Calculated properties

DFT (LDA) run on γ′-Fe4C (Pm-3m) (remark: doubtful: it includes the strain energy of another functional's geometry) finished: formation enthalpy = 0.12 eV/atom
PBE+D3(BJ) run on ReSTe (P-6m2) finished: formation enthalpy = -0.06 eV/atom
DFT-PBEsol run on Ti₂NBr (#187) finished: formation enthalpy = -1.01 eV/atom
DFT-r2SCAN run on Li₂TaSbO₆ (#148) (remark: doubtful: it includes the strain energy of another functional's geometry) finished: formation enthalpy = -2.42 eV/atom
PET-OMat-S (machine-learned potential) run on Ti₃WSi₈ (#8) finished: formation enthalpy = -0.41 eV/atom
SCAN run on barium fluorotitanate (BaTiF₆) (#148) (remark: doubtful: it relaxed to a cell whose proportions differ from the given one's by over 8%) finished: formation enthalpy = -3.92 eV/atom
DFT-r2SCAN run on wurtzite Si₀.₅Ge₀.₅ (#186) (remark: doubtful: it includes the strain energy of another functional's geometry) finished: formation enthalpy = 0.03 eV/atom
DFT (LDA) run on Ca3SnI8 (P3m1) (remark: doubtful: it includes the strain energy of another functional's geometry) finished: formation enthalpy = -1.71 eV/atom